Simulation summary

compound & space group & case & method & ρλ along the c-axis [10⁻¹⁶ Ω m²] \\
\hline
rock-salt TiC & - & -1.6% biaxial strain in the (001) plane & optB88-vdW & 23.25 \\
C3 Ta1 Zr2 & P-3m1, no. 164 & - & DFT (r2SCAN) & 13.68 \\
Hf2ZrC3 & P-3m1 & - & DFT (PBEsol) & 27.99 \\
LiCd2P2 & I4/mmm & on the lattice of LiCu2P2 & DFT (PBEsol) & 7.486 \\
Be & P6$_3$/mmc, no. 194 & - & PW91 & 25.16 \\
rutile OsO$_2$ & - & - & DFT (r2SCAN) & 19.70 \\
Al1 Ru1 & P4/mmm, no. 123 & on the lattice of RuIr & DFT (PBE) & 5.853 \\
Al2N & I41/amd & - & DFT (PBEsol) & 20.91 \\
ordered Ti$_{0.5}$Zr$_{0.5}$N & P-6m2, no. 187 & - & DFT (r2SCAN) & 8.133 \\
AgCuSn3 & P3m1 & - & DFT (PBEsol) & 7.956 \\
C1 Mo1 Ti1 & I-4m2, no. 119 & on the lattice of VMoC & DFT (PBEsol) & 15.51 \\
anti-CdI2-type Ta$_2$C & - & at 9 GPa & DFT (PBEsol) & 19.73 \\